Q: What does PBEsol on rescaled r2SCAN geometries give for a freestanding 1.09-nm-thick (110)-oriented thin film of Ir (iridium) in Fm-3m (8 atomic layers, with 9.5 H atoms/nm² adsorbed in an ordered layer on the top face, 300 K, current along [1-10]) (remark: not checked against measurements)?
A: The ballistic conductance divided by width (Gb/W) is 23.0 G₀/nm, the specific ballistic conductance Gb/A is 1.65 ×10¹⁵ S/m², the area-normalized ballistic conductance relative to bulk is 0.805 and the σ/σ_bulk in the constant relaxation time approximation with τ = τ_bulk is 0.534.

Task: estimate the DFT-r2SCAN result for a Ga atom (bonded to 4 O; 3.82 Å from the defect) at an O vacancy (charge +2; the missing O was bonded to 3 In and 1 Ga; nearest metals In at 2.2 Å, Ga at 2.4 Å, In at 2.4 Å, In at 2.6 Å and Ga at 3.4 Å) in InGaZnO4 (amorphous) (remark: such values missed their lab check; a learned potential made the glass).
Answer: C_Q (e²qQ/h) of ⁷¹Ga -23.8 MHz and asymmetry parameter η of the electric field gradient tensor 0.88

Task: estimate the rev-vdW-DF2 result for CHC(C)O on Rh(211) with 16.9 preadsorbed O atoms per nm² (1.07 nm² cell) (remark: the surface itself rearranges; the layer rearranges into a higher form than its reference, and a lower one may exist; an adsorbed state may be short-lived; the layer has a lower arrangement that the search missed; may include a further rebuilding of the surface; the layer is metastable).
Answer: q_ads (Bader) -0.54 e, adsorbate-induced work function change -0.19 eV and ω_max of the adsorbate (harmonic) 3000 cm^-1

Task: estimate the r2SCAN+rVV10 on rev-vdW-DF2 geometries result for an ordered monolayer of the phosphonic acid C8H19O3P (R-PO(OH)2 → RPO3H* + ½ H2, R = octyl) on clean Ag(111) single-crystal surface (3.47 molecules per nm², 1 per cell) (remark: this kind of calculation missed its lab check; such changes were mostly too negative).
Answer: WF shift vs. uncoated substrate -0.57 eV

Task: estimate the rev-vdW-DF2 result for Mo_3/α-Al2O3(0001) (fluorinated surface, 15.3 bridging F nm⁻²) (unreacted with the surface) (remark: the same calculation in r2SCAN+rVV10 missed its lab check; the flat form isn't level).
Answer: energy of the heaped or upright form less the flat-lying form 0.03 eV

Task: estimate the harmonic transition-state theory on optB88-vdW//rev-vdW-DF2 result for the surface reaction Mo(CH2CHCH2)(CO)_ads → Mo(CO)_ads + CH2CHCH2_ads over Mo(110) (remark: the same calculation in rev-vdW-DF2 missed its lab check on barriers).
Answer: log10 of the forward rate coefficient in s⁻¹ at 200 °C 6.6, log10 of the forward rate coefficient in s⁻¹ at 300 °C 7.7, log10 of the forward rate coefficient in s⁻¹ at 400 °C 8.5 and log₁₀(k_−1/s⁻¹), reverse step, per site with θ = 1 for each reacting adsorbate, T = 300 °C 10.1

Task: estimate the rev-vdW-DF2//r2SCAN+rVV10 result for the reaction MoO2(acac)2 → MoO(acac)2* + O* (with further changes of bonds; MoO2(acac)2 = bis(acetylacetonato)dioxomolybdenum) on bare TiSi2 (C54) (001) (1.57 nm² cell) (remark: not checked against measurements; its electronic state is in doubt; other bonds change too; the slab has a lower form).
Answer: ΔE, separated reactants → adsorbed products -5.69 eV

Task: estimate the transition-state theory on rev-vdW-DF2//r2SCAN+rVV10 result for MoO2Cl2 adsorbed on a full inhibitor layer of CF3COOH (bound by CF3COOH + NH2* → C2O2F3* + NH3; 3.4 per nm²) on amorphous Si3N4 with 4.3 NH2 and 4.3 NH per 100 Å² of surface (1.16 nm² cell, gas at 10 Pa) (remark: not checked against measurements; one patch of a glass that a learned potential made; the slab has a lower form; with estimated vibrations).
Answer: log10 of the equilibrium fractional coverage by the intact molecule at 400 °C, ignoring reactions -9.7

Task: estimate the DFT-HSE06 result for Sr_Ga in GaN (gallium nitride) (in its lowest form at each charge) (remark: not checked against measurements).
Answer: change in charged-state formation energy at EF = VBM, q = -1, hydrostatic ΔV/V = -1.5% 295 meV, change in charged-state formation energy at EF = VBM, q = -1, hydrostatic ΔV/V = +1.5% -289 meV, change in defect formation energy at -2% biaxial strain in the (001) plane for charge state -1, with the Fermi level at the VBM 574 meV, change in defect formation energy at +2% biaxial strain in the (001) plane for charge state -1, with the Fermi level at the VBM -758 meV, E_form(ε = -1%) − E_form(ε = 0), uniaxial σ ∥ [100], q = -1, EF = EV, lowest-energy orientation 61 meV and E_form(ε = +1%) − E_form(ε = 0), uniaxial σ ∥ [100], q = -1, EF = EV, lowest-energy orientation -142 meV

Task: estimate the RPBE on rescaled r2SCAN geometries result for a free-standing 2.95 nm thick (110) film of RuAl in Pm-3m (14 atomic layers, 300 K, current along [1-10]) (remark: not checked against measurements; functionals differ widely on its moments).
Answer: ballistic conductance divided by width (Gb/W) 35.1 G₀/nm, specific ballistic conductance Gb/A 0.911 ×10¹⁵ S/m², area-normalized ballistic conductance relative to bulk 0.686 and σ/σ_bulk in the constant relaxation time approximation with τ = τ_bulk 0.566

Task: estimate the DFT-PBEsol result for the (01-19) surface of Ru (ruthenium) in P6_3/mmc (unreconstructed, vicinal to (0001)) (remark: not checked against measurements).
Answer: workfunction 4.88 eV
Measurements on Ru (hexagonal close packed, P63/mmc) find a work function of 4.71 eV.

Task: estimate the PBEsol (partly with r2SCAN force constants) + T-matrix and Boltzmann transport result for Fe_Ga in β-gallium oxide (octahedral Ga site, charge +2, 3 unpaired electrons, no free-carrier scattering, averaged over directions) (remark: the same calculation in r2SCAN missed its lab check on dopants that give free carriers; the defect's scattering is probably a little low; leaves out scattering by the defect's spin or reorientation; the change in the bonds probably reaches beyond the atoms calculated; sensitive to a small gap between the defect's levels).
Answer: critical defect concentration for a 10% drop in κL at 300 K 7.4e+19 cm⁻³